Simulation summary

| formula | space group | theory | result |
|---|---|---|---|
| orthorhombic CaAuAl | Pnma | r2SCAN | RMS atomic displacement (Al, a axis, 298 K) 0.103 Å; RMS atomic displacement (Al, b axis, 298 K) 0.097 Å; rms displacement of Al along c at 298 K 0.094 Å |
| monoclinic Li2Fe3SnO8 | Cc | r²SCAN+U | RMS atomic displacement (Li, a axis, 298 K) 0.107 Å; RMS atomic displacement (Li, b axis, 298 K) 0.102 Å; rms displacement of Li along c at 298 K 0.099 Å; RMS atomic displacement (Fe, a axis, 298 K) 0.068 Å; RMS atomic displacement (Fe, b axis, 298 K) 0.067 Å; rms displacement of Fe along c at 298 K 0.072 Å |
| monoclinic EuPS3 | P21/c | r2SCAN | RMS atomic displacement (S, a axis, 298 K) 0.119 Å; RMS atomic displacement (S, b axis, 298 K) 0.116 Å; rms displacement of S along c at 298 K 0.113 Å |
| Ta4BTe8 | Pbam | r²SCAN+rVV10 | RMS atomic displacement (Ta, a axis, 298 K) 0.078 Å; RMS atomic displacement (Ta, b axis, 298 K) 0.069 Å; rms displacement of Ta along c at 298 K 0.075 Å; RMS atomic displacement (B, a axis, 298 K) 0.084 Å; RMS atomic displacement (B, b axis, 298 K) 0.076 Å; rms displacement of B along c at 298 K 0.075 Å |
| monoclinic SrAuO2 | C2/m | r2SCAN | RMS atomic displacement (Sr, a axis, 298 K) 0.085 Å; RMS atomic displacement (Sr, b axis, 298 K) 0.113 Å; rms displacement of Sr along c at 298 K 0.088 Å; RMS atomic displacement (Au, a axis, 298 K) 0.077 Å; RMS atomic displacement (Au, b axis, 298 K) 0.081 Å; rms displacement of Au along c at 298 K 0.101 Å |
| NbS2Cl2 | C2/m | r²SCAN+rVV10 | RMS atomic displacement (Nb, a axis, 298 K) 0.082 Å; RMS atomic displacement (Nb, b axis, 298 K) 0.073 Å; rms displacement of Nb along c at 298 K 0.103 Å; RMS atomic displacement (S, a axis, 298 K) 0.107 Å; RMS atomic displacement (S, b axis, 298 K) 0.101 Å; rms displacement of S along c at 298 K 0.125 Å |
| rhombohedral KIn3Cr2O8(OH)6 | R-3m | r2SCAN | rms displacement of K along c at 298 K 0.106 Å; rms vibrational amplitude of potassium in a direction perpendicular to c at 298 K 0.176 Å; rms displacement of In along c at 298 K 0.103 Å; rms vibrational amplitude of indium in a direction perpendicular to c at 298 K 0.085 Å; rms displacement of Cr along c at 298 K 0.081 Å; rms vibrational amplitude of chromium in a direction perpendicular to c at 298 K 0.104 Å |
| rhombohedral Ca3Al2(SeO3)6 | R-3c | r2SCAN | rms displacement of O along c at 298 K 0.111 Å; rms vibrational amplitude of oxygen in a direction perpendicular to c at 298 K 0.088 Å |